DFT results

| Formula | Space group | Case | Functional | Result | lab value |
|---|---|---|---|---|---|
| tetragonal Tl2HgSiSe4 | I-42m, No. 121 | - | r2SCAN | volume 27.7 Å³ per atom | - |
| rhombohedral Rb2Pd3PtO6 | R-3m, No. 166 | (0001) surface | r2SCAN | surface energy 0.36 J/m² | - |
| trigonal Nd2Cd7 | P-3m1, No. 164 | - | r2SCAN | bulk modulus 59 GPa | - |
| monoclinic TiO(SO4) (titanium(IV) oxysulfate) | C2/c, No. 15 | - | HSE06 | calculated band gap 4.33 eV | - |
| C40 CrSi2 | P6222 | (0001) surface, no spin | r2SCAN | surface energy 2.00 J/m² | - |
| rhombohedral RbBiS2 | R-3m, No. 166 | - | r²SCAN+rVV10 | volume 28.3 Å³ per atom | - |
| hexagonal Nb3AlC2 | P6_3/mmc, No. 194 | neutral V_Al defect, aluminum chemical potential at its upper limit | r2SCAN | formation energy 3.08 eV | - |
| monoclinic Sr2Pt2Al | C2/c, No. 15 | - | r2SCAN | density 8.29 g/cm³; energy above competing phases -22 meV/atom; cohesive energy 4.68 eV/atom; states at Fermi level 0.27 per eV per atom | - |
| tetragonal MgNi2Si2 | I4/mmm, No. 139 | - | r2SCAN | bulk modulus 132 GPa | - |
| InAl2As3 | Cc | - | HSE06 | calculated band gap 2.04 eV | - |
| rhombohedral Zr8O2N3 | R-3m, No. 166 | neutral V_N defect | r2SCAN | change of the net moment by a vacancy 0.00 μB | - |
| A15 Mo3Os | - | - | PBEsol | calculated band gap 0.00 eV | band gap 0 eV (A15, a metal, no gap) |